Calculated properties

[r2SCAN+D3(BJ)] Mg5InGa (P4/mmm, tetragonal): theoretical energy band gap = 0.00 eV
[PET-OMat-S (machine-learned potential)] Y2Sc3In2N7 (R3m, rhombohedral), (0001) plane strained biaxially by -4.5%, remaining dimensions unchanged: strain-induced change in total energy = 78.19 meV atom⁻¹, direction-averaged in-plane stress σip (positive for tension) = -23.96 GPa
[r2SCAN+D3(BJ)] O1-NiO2 (P-3m1, trigonal), uniaxial strain ε = -0.8% along [1-100]: cell volume per atom = 9.7 Å³/atom
[r2SCAN+rVV10] V2Mn3Al (Cmmm, orthorhombic), uniaxial strain ε = +0.8% along [100] (remark: doubtful): mean density of states in a window of roughly ±0.2 eV centred on EF = 0.337 states/eV per atom, degree of spin polarisation around EF = 53.82 %, largest atomic spin magnetic moment = 3.158 μB
[TM] LaPdZn2Si (Imm2, orthorhombic): formation energy = -0.62 eV atom⁻¹
[rev-vdW-DF2] yuanjiangite (AuSn), uniaxial strain ε = -1% along [0001] (remark: without LO-TO splitting): highest-frequency Γ mode without LO–TO splitting = 161 cm⁻¹
[r²SCAN] LaRu2Si2N (I4/mmm, tetragonal), uniaxial strain ε = -3% along [110]: mean density of states in a window of roughly ±0.2 eV centred on EF = 0.289 states/eV per atom, strain-induced change in total energy = 9.295 meV atom⁻¹, σ (uniaxial, tension positive) = -6.317 GPa
[HSE06] NbRu2 (P63/mmc, hexagonal): mean density of states in a window of roughly ±0.2 eV centred on EF = 0.738 states/eV per atom